DFT results

Within r²SCAN+rVV10 on rescaled PBEsol geometries, the [$\bar{1}$2$\bar{1}$0] step on the (10$\bar{1}$0) surface of Co (No. 194) (unreconstructed, terrace ending in a close pair of planes, one layer high, from the vicinal (30-31) surface with terraces 11.9 Å wide, lowest-energy edge termination in PBEsol, whose least coordinated atom is Co with 8 neighbours) (remark: such dipoles came out smaller than the few measured ones) is found to have a step dipole moment per repeat unit (positive when it reduces the work function) of -0.016 D. Within RPBE on rescaled PBEsol geometries, the close-packed ledge of type A, with a fourfold microfacet, on (111)-oriented surfaces of Pt (No. 225) (unreconstructed, one layer high, from the vicinal (223) surface with terraces 11.2 Å wide) (remark: such dipoles came out smaller than the few measured ones) is found to have a step dipole moment per repeat unit (positive when it reduces the work function) of 0.084 D.